Within HSE06, the C_O–Hf_Ga center in β-gallium oxide in C2/m, monoclinic (remark: the host may rearrange around C_O–Hf_Ga(+2)) is found to have an Eb (C_O[1+] + Hf_Ga[1+] → (C_O-Hf_Ga)[2+], positive = bound) of -0.46 eV.

Within HSE06, the C_O–Sr_Hf center in monoclinic hafnium oxide is found to have an Eb (Fermi level in the middle of the gap, positive = bound) of 2.48 eV and an Eb (Fermi level at the conduction band minimum, positive = bound) of -1.73 eV.

The Mg_In–Mo_In center in bixbyite indium oxide in Ia3̄, cubic was studied in HSE06, where its Eb (Fermi level in the middle of the gap, positive = bound) equals 1.22 eV, its Eb (Fermi level at the conduction band minimum, positive = bound) equals 0.57 eV and its Eb (neutral pair from neutral constituents, positive = bound) equals 2.41 eV.

The C_Al–Mg_Al center in corundum (alumina) was studied in HSE06 (remark: C_Al–Mg_Al(-6) can rearrange into a lower defect; C_Al–Mg_Al(-6) has rearranged away from the named sites; the host may rearrange around C_Al–Mg_Al(-6); some electrons of C_Al–Mg_Al(-6) may be the host's own; C_Al–Mg_Al(-6) may not be converged; the host may rearrange around C_Al(-3)), where its Eb (Fermi level at the conduction band minimum, positive = bound) equals -0.23 eV.

Within HSE06, the V_B–Hᵢ center in c-boron nitride (remark: v_B(-3) may not be converged) is found to have an Eb (V_B[3−] + Hᵢ[1+] → (V_B-Hᵢ)[2−], positive = bound) of 7.40 eV.

The P_Si–V_Hf center in HfSiO₄ (hafnium silicate) in I4₁/amd, tetragonal was studied in HSE06 (remark: P_Si–v_Hf(-5) may not be converged; P_Si–v_Hf can rearrange into a lower defect; v_Hf(-4) may not be converged), where its Eb (P_Si[1−] + V_Hf[4−] → (P_Si-V_Hf)[5−], positive = bound) equals 0.07 eV.

Within HSE06, the Te_Si–Hᵢ center in Si (silicon) is found to have an Eb (Te_Si[2+] + Hᵢ[1−] → (Te_Si-Hᵢ)[1+], positive = bound) of 1.99 eV.

C on O's site next to Ti on Zr's site in monoclinic ZrO2 in P21/c was studied in r2SCAN (remark: the host may rearrange around C_O(+4)), where its Eb (C_O[4+] + Ti_Zr[0] → (C_O-Ti_Zr)[4+], positive = bound) equals 0.80 eV.